Simulation summary

TiInO$_{3}$ in R3c / GGA-PBEsol / density of states within about 0.2 eV of the Fermi energy: 0.552 states/eV per atom
PdAu$_{2}$In$_{3}$ in R3m, at 4 gigapascals / r²SCAN / density of states within about 0.2 eV of the Fermi energy: 0.363 states/eV per atom
PbSnPF in Amm2, at 4 gigapascals / GGA-PBEsol / density of states within about 0.2 eV of the Fermi energy: 0.260 states/eV per atom / avg. Fermi velocity v$_{F}$: 5.878 10⁵ m/s
Co$_{3}$Au in Pm$\bar{3}$m, [111] axis strained uniaxially by +4.5% / optB88-vdW / density of states within about 0.2 eV of the Fermi energy: 1.074 states/eV per atom / avg. Fermi velocity v$_{F}$: 3.225 10⁵ m/s / near-E$_{F}$ spin polarization: -73.78 % / maximum local spin moment: 1.659 μB
Zr$_{5}$Al$_{2}$C$_{3}$ in R$\bar{3}$m, [0001] axis strained uniaxially by -1.6% / GGA-PBE / density of states within about 0.2 eV of the Fermi energy: 0.277 states/eV per atom
Sr$_{2}$ZnOsO$_{6}$ in Fm$\bar{3}$m, in the Sr$_{2}$CdOsO$_{6}$ lattice / GGA-PBEsol / density of states within about 0.2 eV of the Fermi energy: 0.392 states/eV per atom / near-E$_{F}$ spin polarization: 88.70 % / maximum local spin moment: 1.296 μB
SiC in I$\bar{4}$m2 / r²SCAN / density of states within about 0.2 eV of the Fermi energy: 0.222 states/eV per atom
RhO$_{2}$, sheet / r²SCAN / density of states within about 0.2 eV of the Fermi energy: 0.938 states/eV per atom
ordered Ga$_{0.5}$Al$_{0.5}$Bi in P3m1, [0001] axis strained uniaxially by -1.6% / rSCAN (remark: doubtful: the k-mesh, or the interpolation on it, may be too coarse) / density of states within about 0.2 eV of the Fermi energy: 0.025 states/eV per atom
NiCu$_{3}$ in R$\bar{3}$m, under biaxial strain of +0.5% in the (0001) plane / DFT-LDA / density of states within about 0.2 eV of the Fermi energy: 0.537 states/eV per atom / avg. Fermi velocity v$_{F}$: 5.282 10⁵ m/s / E(ε) − E(0): 0.754 meV/atom / half-trace of the in-plane stress tensor (compression negative): 2.001 GPa
Mn$_{4}$N in Pm$\bar{3}$m / GGA-PBE (remark: doubtful) / density of states within about 0.2 eV of the Fermi energy: 0.997 states/eV per atom / near-E$_{F}$ spin polarization: 56.53 % / maximum local spin moment: 3.222 μB; vs expt.: ordered moment 3.85 μB (ε, for Mn, 77 K, corner site Mn I (0,0,0), neutron diffraction)
W$_{2}$CoNi in P4/mmm, in the Fe$_{2}$CoNi lattice / GGA-PBE / density of states within about 0.2 eV of the Fermi energy: 1.164 states/eV per atom
PdSi in P213 / GGA-PBEsol / density of states within about 0.2 eV of the Fermi energy: 0.324 states/eV per atom
HfNbN$_{2}$ in P4/mmm / GGA-PBEsol / density of states within about 0.2 eV of the Fermi energy: 0.440 states/eV per atom / avg. Fermi velocity v$_{F}$: 8.397 10⁵ m/s
LiTiPt$_{2}$ in Fm$\bar{3}$m / GGA-PBEsol / density of states within about 0.2 eV of the Fermi energy: 0.651 states/eV per atom / avg. Fermi velocity v$_{F}$: 4.931 10⁵ m/s
Sr$_{2}$TiTaO$_{6}$ in P4/mmm / GGA-PBEsol / density of states within about 0.2 eV of the Fermi energy: 0.191 states/eV per atom
RuNiSi4 in P4/mmm / r²SCAN / density of states within about 0.2 eV of the Fermi energy: 0.329 states/eV per atom
Ta$_{2}$W$_{3}$N$_{5}$ in Cm, under biaxial strain of +3% in the (010) plane / revTPSS / density of states within about 0.2 eV of the Fermi energy: 0.445 states/eV per atom
cubic Laves phase SrAl$_{2}$ / GGA-PBEsol / density of states within about 0.2 eV of the Fermi energy: 0.488 states/eV per atom / ħω_p (directional average): 5.166 eV / (ρλ)_avg over directions: 13.04 10⁻¹⁶ Ω m²
Ag2CuSn in P21/m, +3% biaxial strain in the (001) plane / GGA-PBEsol / density of states within about 0.2 eV of the Fermi energy: 0.260 states/eV per atom / half-trace of the in-plane stress tensor (compression negative): 2.666 GPa
delta′-LiAl$_{3}$ in Pm$\bar{3}$m, sheared by +4.5% between the [001] and [110] axes / GGA-PBEsol / density of states within about 0.2 eV of the Fermi energy: 0.322 states/eV per atom / avg. Fermi velocity v$_{F}$: 11.62 10⁵ m/s
Li$_{2}$BiNbSe$_{6}$ in P4/m, at 2 gigapascals / r²SCAN / density of states within about 0.2 eV of the Fermi energy: 0.281 states/eV per atom
ordered In$_{0.5}$Ga$_{0.5}$ in Aem2 / revPBE / density of states within about 0.2 eV of the Fermi energy: 0.267 states/eV per atom
TaRhCo$_{2}$ in P4/mmm, +1.5% (100) biaxial strain, out-of-plane dimension fixed / GGA-PBEsol / density of states within about 0.2 eV of the Fermi energy: 0.898 states/eV per atom / avg. Fermi velocity v$_{F}$: 2.921 10⁵ m/s / E(ε) − E(0): 10.15 meV/atom / half-trace of the in-plane stress tensor (compression negative): 8.578 GPa